Simulation summary

Compound & Symmetry & System & Method & Remark & Result \\
\hline
Li15Ge4 & I-43d & - & DFT (r2SCAN) & - & bulk modulus 29 GPa \\
Bi$_8$NbO$_{32}$Sb$_7$ & P$\bar{1}$ & - & DFT (r2SCAN) & - & volume 13.3 Å³/atom \\
AlCu$_2$Se$_3$ & Imm2 & - & r2SCAN+rVV10 & - & volume 20.9 Å³/atom \\
ottemannite tin sesquisulfide & Pnma & - & DFT (r2SCAN) & - & electronic permittivity by r2SCAN 9.65 \\
BaCrO$_6$Te & C2 & - & DFT (r2SCAN) & - & volume 14.8 Å³/atom \\
Au$_3$Zn (111) & Pm$\bar{3}$m & - & DFT (r2SCAN) & on (111), O next to Zn, H to Au & barrier to splitting adsorbed H2O in r2SCAN 1.17 eV; barrier to splitting gaseous H2O in r2SCAN 0.70 eV; energy of H2O's fragments side by side in r2SCAN 0.43 eV; transition-state energy for splitting H2O in r2SCAN 0.702 eV \\
NP$_3$V$_5$ & P6$_3$/mcm & - & DFT (r2SCAN) & - & magnetic moment 0.00 μB/atom \\
bixbyite In2O3 & Ia-3 & interstitial B & DFT (r2SCAN) & - & volume that one added B atom takes up 27.2 Å³; change of the cell's net moment with one B atom added 0.00 μB \\